DFT results

Compound & System & Theory & Remark & Result \\
\hline
Br substituting for one Sc atom at a depth of 2.6 Å in Sc-terminated ScSi(010) & axes c < a < b, Br relaxes off the site & r2SCAN+rVV10 on rescaled rev-vdW-DF2 geometries & the same calculation in rev-vdW-DF2 missed its lab check on pure metals; run without spin, though it may be magnetic & substitution energy (Br taken from gaseous HBr minus ½ H2, Sc returned to solid Sc) 3.93 eV \\
Al-terminated θ-CuAl$_{2}$(001) surface with one Al atom at 4.7 Å depth replaced by O & O moves off-site on relaxation & r2SCAN+rVV10 on rescaled rev-vdW-DF2 geometries & the same calculation in rev-vdW-DF2 missed its lab check on pure metals & substitution energy (O taken from gaseous H2O minus H2, Al returned to solid Al) -0.57 eV \\
substitutional Ge atom in the top layer of Pd(111) & - & rev-vdW-DF2 & this method missed its lab check on pure metals & substitution energy (Ge taken from solid Ge, Pd returned to solid Pd) -2.06 eV; segregation energy (from the like site 4.5 Å deep, negative if this site is favored) -0.39 eV \\
O_Mo defect 0.6 Å beneath the Si-terminated (110) surface of Mo$_{3}$Si & O moves off-site on relaxation & BEEF-vdW on rescaled rev-vdW-DF2 geometries & the same calculation in rev-vdW-DF2 missed its lab check on pure metals; metastable, as the impurity lies lower away from the site & substitution energy (O taken from gaseous H2O minus H2, Mo returned to solid Mo) 2.03 eV; segregation energy (from the like site 4.1 Å deep, negative if this site is favored) -0.97 eV \\